Task: estimate the RPBE at r2SCAN's lattice result for the (B_Mg–Ti_Mg) defect complex in MgO (charge +1, C1 symmetry).
Answer: average distance between the defect B atom and 3 neighboring O atoms 1.418 Å